Simulation summary

Task: estimate the HSEsol result for brownmillerite-type Sr2In2O5.
Answer: net magnetic moment μ 0.00 μ_B/atom

Task: estimate the HSEsol result for tetragonal PbIn16Ge7Te32 (I-4).
Answer: net magnetic moment μ 0.00 μ_B/atom